DFT results

formula & case & functional & W Bader charge q (ground state) [e] \\
\hline
monoclinic HfO2 & nearest-neighbor Ba_Hf–W_Hf pair, charge 0, atom: W with 7 O at 1.84 to 2.32 Å, part of the defect & r²SCAN & 3.02 \\